DFT results

| formula | space group | system | functional | work function Φ [eV] |
|---|---|---|---|---|
| Ag2Cu3In | Cm | (010) surface, 6.1 Å film | GGA-PBEsol | 4.3 |
| La₂Ni₂Ga (100) | P4/mbm | 10.8 Å film | HSE06 hybrid DFT | 2.5 |
| CoPdSn₂ (10-10) | P-3m1 | 6.8 Å film | r2SCAN meta-GGA | 4.2 |
| BaAl₂Sn₂ (100) | P4/nmm | 5.1 Å film | GGA-PBEsol | 3.8 |
| SrCaAuAl (010) | Amm2 | 6.5 Å film | GGA-PBEsol | 3.1 |
| Ru₃Co (0001) | P6₃/mmc | 8.3 Å film | r2SCAN meta-GGA | 5.1 |
| MgTiAu₄ (010) | Cmmm | 4.3 Å film | WC | 4.9 |
| IrCu₈ (110) | I4/mmm | 10.8 Å film | r2SCAN meta-GGA | 4.5 |
| ordered W₀.₅Mo₀.₅S₂ | - | Sc dopant on a Mo site in a sheet, 1 in 6 | GGA-PBEsol | 5.8 |
| ScMnPt₂ (100) | I4/mmm | 6.1 Å film | HSE06 hybrid DFT | 4.0 |
| Fe₃Al₂Si (10-10) | P6₃/mmc | 4.1 Å film | r2SCAN meta-GGA | 4.5 |
| YAu₂Ga₂ (100) | I4/mmm | 4.0 Å film | DFT-LDA | 4.6 |